Simulation summary

compound	symmetry	case	theory	remark	result
Zr3S3Se2Te	P3m1	-1.6% biaxial strain in the (0001) plane	r2SCAN+D3(BJ)	-	unit-cell parameter a 3.692 Å; unit-cell edge length c 18.55 Å; theoretical density 4.970 g/cm³; nearest-neighbor distance averaged over all atoms 2.630 Å; minimum distance from Se to its nearest neighbors 2.644 Å; longest Se bond length in the first coordination shell 2.688 Å
Cs₅CuO₂Te	P4/mmm, tetragonal	under 1.5 GPa	DFT (PBEsol)	doubtful	static dielectric constant κ 10.7
Cs₂ZnGeCl₆	Fm3̄m, cubic	-	DFT-LDA	-	softest optical mode frequency at q = 0 (negative if unstable) 50.29 1/cm
AlGa₂PSb₂	I4̄m2, tetragonal	fixed AlGa₂PAs₂ cell	DFT-LDA	-	computed band gap 0.38 eV
Ba₆ZrSe₈	Fm3̄m, cubic	-	DFT (PBEsol)	-	bulk modulus 38 GPa
BeAl2Te4	I-4	-	LAK	-	CBM effective mass 0.85 m_e
YInCu₂Te₄	P2/m, monoclinic	-	evGW0@r2SCAN	-	computed smallest valence-to-conduction band gap at the same k-point 0.302 eV
NbRh₂Al₃	P4/mmm, tetragonal	+2% (001) biaxial strain, out-of-plane dimension fixed	HSE06 hybrid DFT	without LO-TO splitting	highest optical phonon frequency at Γ 395 1/cm